An F atom (bonded to Mo, and to 2 La of the surface) of intact adsorbed MoF6 on hydroxylated hexagonal La2O3(0001), with 10.0 OH per nm² (coverage 0.83 per nm²) was studied in HSE06 ΔSCF on r²SCAN+rVV10 geometries (remark: not checked against measurements; one of several forms of this termination; the surface is metastable, as it has a lower form; a bond of the surface opens; a little less sure, as it converged slowly), where its E_B(F 1s) − E_B(F 1s, F bonded to Mo in MoF6 gas) equals -5.04 eV.
An F atom (bonded to 2 Cu of the surface) of intact adsorbed IF5 on bare Cu(111) (coverage 1.14 per nm²) was studied in r²SCAN ΔSCF on r²SCAN+rVV10 geometries (remark: not checked against measurements; partly dissociated, with a bond stretched by over 18%), where its ΔE_B(F 1s) + Φ(adsorbate-free surface), relative to the average over 5 F bonded to I in gaseous IF5 equals -5.20 eV, its initial-state part of the F 1s shift (relative to F bonded to I in gaseous IF5, a mean over 5 such atoms, after adding the adsorbate-free surface's work function) equals -1.83 eV and its final-state (screening) part of the F 1s shift (relative to F bonded to I in gaseous IF5, a mean over 5 such atoms, after adding the adsorbate-free surface's work function) equals -3.37 eV.